monoclinic AsCaZn (space group C2/m)
functional: SevenNet-l3i5+D3(BJ) (machine-learned potential)
ΔHf: -0.8 eV per atom